| crystal | space group | theory | excess enthalpy over a mechanical mixture of Pmm2 Zn4Se3Te and Pmm2 Zn4S3Te [meV/atom] | VRH shear modulus G [GPa] | isotropic Young's modulus in the Voigt–Reuss–Hill (VRH) scheme [GPa] | max. Γ phonon freq. (computed cell) [cm^-1] | νH |
|---|---|---|---|---|---|---|---|
| ordered ZnSe0.5S0.25Te0.25 | Pm, No. 6 | DFT (LDA) | 2.462 | 17.06 | 41.94 | 300.2 | 0.229 |